GW (G0W0@r2SCAN) predicts that Be2SbN3 (Cmc21, orthorhombic) has a calculated electronic band gap of 3.40 eV.
DFT-r2SCAN predicts that Cs3NaMoWO8 (P3m1) (-0.5% biaxial strain in the (0001) plane) has a strain-induced change in total energy of 0.215 meV/atom and an average in-plane normal stress (+ tensile, − compressive) of -0.334 GPa.